formula; space group; case; method; result
Rb3W2Co4As6; I4/mmm; (001) surface; r2SCAN meta-GGA; surface energy 0.38 J/m2
Ba2SiSe4; Pnma; -; r2SCAN+rVV10; net moment 0.00 μB/atom
F–Si–O–Si(O)(O)–H dimers at −1% strain; -; -; DFT (PBE); "strain and crowding energy 0.37 eV per dimer; ionisation energy 5.24 eV"
orthorhombic yttrium hydride oxide; Pnma; -; r2SCAN+D4; "density 4.73 g/cm³; energy above competing phases -26 meV/atom"